When BiLaF6 [Amm2, orthorhombic] is calculated with r²SCAN, the largest electronic linear electro-optic coefficient r^el is 0.35 pm/V.